Computed values

At the PBEsol level, GaYZr₂(1 1 0) (Cmcm) (film 8.3 angstroms in thickness) shows a near-Fermi-level density of states (DOS, window half-width ≈ 0.2 eV) of 1.187 states/eV per atom.
At the vdW-DF level, the (001) surface of LaPd2Au (Pmma) (13.7 Å film) shows a near-Fermi-level density of states (DOS, window half-width ≈ 0.2 eV) of 0.416 states/eV per atom.
According to PBEsol, As₂HfMg (R-3m) has a near-Fermi-level density of states (DOS, window half-width ≈ 0.2 eV) of 0.196 states/eV per atom, an average Fermi velocity of 6.277 10⁵ m/s, an isotropic shear modulus μ (Hill approximation) of 45.42 GPa, a modulus of elasticity (Hill average) of 115.6 GPa, an elastic constant C11 of 152.4 GPa and an elastic constant C12 of 44.29 GPa.
At the HSE06 level, Nb₄Si₃W(1 0 0) (I4/mcm) (film 9.9 angstroms in thickness) shows a near-Fermi-level density of states (DOS, window half-width ≈ 0.2 eV) of 0.535 states/eV per atom.
At the PBEsol level, AlIn₈ (I4/mmm) (remark: doubtful) shows a near-Fermi-level density of states (DOS, window half-width ≈ 0.2 eV) of 0.437 states/eV per atom.
At the WC level, a (110) film of ZrNi2Ga (about 8 Å thick, with In for the outermost Ga) shows a near-Fermi-level density of states (DOS, window half-width ≈ 0.2 eV) of 0.659 states/eV per atom.
According to BLYP, the (10-11) surface of hcp Al (P63/mmc) (10.9 Å film) has a near-Fermi-level density of states (DOS, window half-width ≈ 0.2 eV) of 0.474 states/eV per atom.
At the optB88-vdW level, MnSn₂Y₆(10-10) (P-62m) (film 7.0 angstroms in thickness) shows a near-Fermi-level density of states (DOS, window half-width ≈ 0.2 eV) of 0.859 states/eV per atom, a spin polarization around the Fermi energy of -21.74 % and a max. atomic spin moment ms of 2.781 μB.